Computed values

1. Cd₄Mg₂Se₅Te (P1), As_Se center (site 5 of 5), substitution level 1/20: SG4 (remark: doubtful: it includes the strain energy of another functional's geometry) ΔE_sub 2.30 eV
2. SnSi₂N₄ (Cc), C_N center (site 2 of 4), substitution level 1/16: HSE06 ΔE_sub 2.88 eV
3. Zr6InAl (Pm-3), Ge substituting for Al, 1 in 4: r2SCAN+D3(BJ)-ATM+SOC ΔE_sub -0.47 eV
4. CuBiSe2 (Pnma), Te substituting for Se (4-fold site), 1 in 16: PBEsol ΔE_sub 0.38 eV
5. enargite-type Cu₃SbS₄, Nb_Sb center, substitution level 1/4: r²SCAN ΔE_sub -2.82 eV
6. Pb₇MgSe₈ (P1̄), Sn_Pb center (site 3 of 4), substitution level 1/14: HSE06 (remark: doubtful: it includes the strain energy of another functional's geometry) ΔE_sub 0.43 eV
7. GaTa₂C MAX phase (P6₃/mmc), Mo_Ta center, substitution level 1/16: r²SCAN ΔE_sub 0.91 eV
8. pyrite-type palladium diselenide, Be_Pd center, substitution level 1/8: MACE-MPA-0 (machine-learned potential) ΔE_sub 0.43 eV